Simulation summary

Compound	Symmetry	Method	Result
GaGeS3	C2/m	r2SCAN+rVV10	formation energy -0.48 eV/atom
FrPbAs	R3m	hybrid DFT (HSE06)	theoretical band gap Eg 0.75 eV
Bi2NiMnO6	C2/c	r2SCAN+U shifted to the HSE06 gap	refractive index n along [100] at λ = 589 nm 2.77; refractive index at 589 nm for light polarized along b 2.84; n(589 nm, E ⊥ ab) 2.85
KBrCl6	C2/m	r2SCAN+rVV10 shifted to the HSE06 gap	RI (long-wavelength limit) 1.98; high-frequency dielectric constant 3.91; real refractive index (589 nm) 2.12; birefringence in the long-wavelength limit 0.376; birefringence at 589 nm 0.481; Abbe value 8.1
C2H2BrN3Zn	P21/c	r2SCAN+rVV10	formation energy -0.25 eV/atom
RbUGeO5	C2/c	hybrid DFT (HSE06)	largest absolute integrated magnetization in any U atomic sphere 0.87 Bohr magnetons
YCo4Ga8	I4/mmm	DFT (r2SCAN)	nearest-neighbour bond length d(Co–Ga) 2.49 angstrom; nearest-neighbour bond length d(Y–Ga) 2.93 angstrom
Sc5Co2Pd	I4/mcm	DFT (r2SCAN)	total magnetic moment per atom 0.00 μ_B/atom
IrPdAl2	P4/mmm	DFT (r2SCAN)	total DOS at the Fermi energy calculated with SOC 0.30 per eV per atom
AuAlSn	C2/m	DFT (r2SCAN)	color coordinate L* 89; CIELAB a* (+ red, − green) -1; b* value 1; C* (CIELAB color) 1
Cr2MnPt9	P4/mmm	DFT (r2SCAN)	formation energy -0.40 eV/atom
Y2MgPt2	P4/mbm	DFT (r2SCAN)	total DOS at the Fermi energy calculated with SOC 0.61 per eV per atom; E_coh with spin-orbit coupling 5.11 eV/atom